Calculated properties

amorphous SiO2 with a surface OH density of 4.1 nm⁻², C atom (in C3H7Cl2Si; bonded to 2 H, C and Si) of the adsorbed product of the step O-H* + Si(nPr)Cl3 → O-Si(nPr)Cl2* + HCl, coverage 0.69 per nm² by HSE06 ΔSCF on r²SCAN+rVV10 geometries (remark: not checked against measurements; one small patch, and a learned potential made the glass; the surface is metastable, as it has a lower form; the product may have lower forms) → core-level C 1s binding-energy shift (relative to C bonded to 2 H, C and Si in gaseous Si(nPr)Cl3) -0.53 eV
hydroxylated m-HfO2(-111) with terminal and bridging OH coverages of 2.3 and 2.3 nm⁻², C atom (bonded to 3 H and C; one of 3 alike) of intact adsorbed (2,4-dimethylpentadienyl)(ethylcyclopentadienyl)ruthenium, coverage 0.76 per nm² by PBEsol ΔSCF on r²SCAN+rVV10 geometries (remark: not checked against measurements) → core-level C 1s binding-energy shift (relative to C bonded to 3 H and C in gaseous Ru(EtCp)(dmpd), 1.51 Å from its heavy neighbour) -0.34 eV